Simulation summary

crystal, space group, method, calculated density [g/cm3], decomposition energy (negative if stable) [meV/atom]
Zn4FeScO7, P63/mmc, r2SCAN+U, 5.20, 18